Calculations on chemisorbed O on ferromagnetic Co(0001) (O coverage 4.2 atoms/nm² (2 per cell), most weakly bound adatom at its most stable site, the rest staying adsorbed) with rev-vdW-DF2 yield a largest displacement of a host atom (in the cell, from all its O atoms together) of 0.06 Å and a strain energy of the host lattice (in the cell, from all its O atoms together) of 0.12 eV.
Calculations on gaseous ZrCl(OMe)3 (name: chlorotrimethoxozirconium) with G0W0@ωB97X-D3(BJ)//ωB97X-D3(BJ) (remark: not checked against measurements) yield a binding energy of occupied level 1 (counted from the highest, with levels of like energy grouped) of 10.5 eV, a binding energy of occupied level 2 (counted from the highest, with levels of like energy grouped) of 10.6 eV, a binding energy of occupied level 3 (counted from the highest, with levels of like energy grouped) of 11.0 eV, a binding energy of occupied level 4 (counted from the highest, with levels of like energy grouped) of 11.2 eV, a binding energy of occupied level 5 (counted from the highest, with levels of like energy grouped) of 11.7 eV and a binding energy of occupied level 6 (counted from the highest, with levels of like energy grouped) of 12.1 eV.
With r²SCAN, we obtain for an H atom (of a hydroxyl; nearest O at 0.978 and 1.84 Å; its O has In at 2.09 Å (which has 5 O), In at 2.16 Å (6 O)) at an O vacancy holding two H (charge +2; as one H on metal and a hydroxyl; the missing O was bonded to 2 In and 1 Zn; nearest metals Zn at 1.8 Å, In at 2.2 Å, In at 2.5 Å, In at 3.4 Å and In at 3.4 Å) in amorphous ternary oxide containing indium and zinc in a mole ratio of 5 to 1 (remark: such values missed their lab check, which had only other elements; a learned potential made the glass) a quadrupole coupling C_Q of ²H of 0.253 MHz and a field-gradient asymmetry η of 0.07.
With r²SCAN+rVV10, we obtain for an N atom (bonded to 2 C and Si, and to Si of the surface) of intact adsorbed SiH(NMe2)3 on amorphous SiO2 after drying, with 1.4 free OH/nm² and exposed, strained Si centers (coverage 0.69 × 10¹⁴ cm⁻²) (remark: one small patch, and a learned potential made the glass; the surface is metastable, as it has a lower form; at best metastable, as a reacted form is lower) a shortest bond length N-C of 1.49 Å, a longest bond length N-C of 1.51 Å, a bond length N-Si of 1.86 Å, a bond length N-Si (to the surface) of 1.95 Å and a height above the adsorbate-free surface's top heavy atom of 0.4 Å.